Mg (I4/mmm, #139); DFT-r2SCAN (remark: not checked against measurements; in this method it relaxed into a higher symmetry; the lattice has imaginary phonons at 295 K in one or more functionals); Mg s-state weight in the summed PDOS at EF 33 %; PDOS_Mg-p(EF)/ΣPDOS(EF) 66 %; Mg d-state weight in the summed PDOS at EF 1 %
LuGa₃ intermetallic (Pm-3m, #221); DFT-r2SCAN (remark: not checked against measurements); Lu s-state weight in the summed PDOS at EF 2 %; Lu d-state weight in the summed PDOS at EF 29 %; Ga s-state weight in the summed PDOS at EF 21 %; PDOS_Ga-p(EF)/ΣPDOS(EF) 46 %; Ga d-state weight in the summed PDOS at EF 1 %
Nb₂B₃ (niobium boride) (Cmcm, #63); DFT-r2SCAN (remark: not checked against measurements); PDOS_Nb-p(EF)/ΣPDOS(EF) 1 %; Nb d-state weight in the summed PDOS at EF 82 %; B s-state weight in the summed PDOS at EF 1 %; PDOS_B-p(EF)/ΣPDOS(EF) 17 %
Pd₂B (palladium boride) (Pnnm, #58); DFT-r2SCAN (remark: not checked against measurements); Pd s-state weight in the summed PDOS at EF 9 %; PDOS_Pd-p(EF)/ΣPDOS(EF) 5 %; Pd d-state weight in the summed PDOS at EF 51 %; B s-state weight in the summed PDOS at EF 8 %; PDOS_B-p(EF)/ΣPDOS(EF) 27 %
alpha-Al; DFT-r2SCAN (remark: not checked against measurements); Al s-state weight in the summed PDOS at EF 30 %; PDOS_Al-p(EF)/ΣPDOS(EF) 62 %; Al d-state weight in the summed PDOS at EF 7 %
Li₂AuIn intermetallic (F-43m, #216); DFT-r2SCAN (remark: not checked against measurements); Li s-state weight in the summed PDOS at EF 6 %; PDOS_Li-p(EF)/ΣPDOS(EF) 5 %; Au s-state weight in the summed PDOS at EF 4 %; PDOS_Au-p(EF)/ΣPDOS(EF) 6 %; Au d-state weight in the summed PDOS at EF 8 %; In s-state weight in the summed PDOS at EF 5 %
YCu2Si2 (I4/mmm); DFT-r2SCAN (remark: not checked against measurements); Y s-state weight in the summed PDOS at EF 1 %; PDOS_Y-p(EF)/ΣPDOS(EF) 1 %; Y d-state weight in the summed PDOS at EF 32 %; Si s-state weight in the summed PDOS at EF 3 %; PDOS_Si-p(EF)/ΣPDOS(EF) 39 %; Si d-state weight in the summed PDOS at EF 1 %
B2 RuGa (Pm-3m); DFT-r2SCAN (remark: not checked against measurements); Ru s-state weight in the summed PDOS at EF 1 %; PDOS_Ru-p(EF)/ΣPDOS(EF) 1 %; Ru d-state weight in the summed PDOS at EF 89 %; Ga s-state weight in the summed PDOS at EF 1 %; PDOS_Ga-p(EF)/ΣPDOS(EF) 7 %; Ga d-state weight in the summed PDOS at EF 1 %